| crystal | case | functional | result |
|---|---|---|---|
| o-Hf₀.₅Zr₀.₅O₂ (Pca2₁, polar) | (101) film at -1% biaxial strain, one quasi-random Hf16Zr16O64 cell | r2SCAN+rVV10 | Q_Bader(Hf), mean 2.73 e; Q_Bader(Zr), mean 2.69 e; Q_Bader(O), mean -1.35 e |
| monoclinic HfO₂ (P21/c) | clamped to the polar phase's (101) plane at +3% biaxial strain, in its own lowest orientation | r2SCAN+rVV10 | Q_Bader(Hf), mean 2.72 e; Q_Bader(O), mean -1.36 e |